Computed values

1. monoclinic ZrO2 (P21/c), Hg on Zr's site, charge -1, spin 1/2, about C1 symmetry, nucleus: Zr with 7 O at 2.01 to 2.33 Å, 4.67 Å from the atom with the most spin: PBEsol on HSE06 geometries (remark: this charge is never the stable one) C$_Q$(⁹¹Zr) 21.2 MHz, site spin magnetisation (Voronoi-cell integration) 0.005 electrons